Simulation summary

Compound; System; Functional; Remark; Bond length d(Ni-H) [Å]; d_min(Ni–Si) [Å]; d_max(Ni–Si) [Å]; Bond length between surface Ni and adsorbate Si [Å]
NiSi(010) (clean surface, Pnma indexing, b = shortest axis); "surface Ni atom (bonded to H and 4 Si, and to Si of the adsorbate; 0.2 Å above the adsorbate-free surface's top heavy atom) beside intact adsorbed SiH3(NMe2), surface coverage 0.89 nm⁻²"; r2SCAN+rVV10; "the thin slab distorts; the surface is metastable, as it has a lower form"; 1.59; 2.25; 2.39; 2.21